Computed values

With RPBE + transition-state theory with a kT/h prefactor, we obtain for a Si DB with three O nearest neighbours near the Si(001)/SiO2 interface (model #2) (2.6 Å into the amorphous SiO2 from interface 1, total charge 0, reaction: Si• + H2O → Si-OH + H) (remark: one path at one site in one model; not checked against measurements) a log10 of the zero-point-corrected forward rate per second (at 125 °C) of 1.6, a log10 of the zero-point-corrected forward rate per second (at 400 °C) of 6.5, a log10 of the zero-point-corrected reverse rate per second (at 125 °C) of -2.1 and a log10 of the zero-point-corrected reverse rate per second (at 400 °C) of 4.3. With HSE06 + transition-state theory with a kT/h prefactor, we obtain for a C dangling bond (backed by three C, a C on a Si site of the top layer) near the interface of SiO2 on the polar faces of 4H-SiC (model 4) (0.9 Å into the 4H-SiC from interface 1, the Si face, (0001), of 4H-SiC against SiO2, total charge 0, reaction: C• + HF → C-F + H) (remark: one path at one site in one model; not checked against measurements) a log10 of the zero-point-corrected forward rate per second (at 125 °C) of -18.1, a log10 of the zero-point-corrected forward rate per second (at 400 °C) of -5.2, a log10 of the zero-point-corrected reverse rate per second (at 125 °C) of 0.7 and a log10 of the zero-point-corrected reverse rate per second (at 400 °C) of 5.9.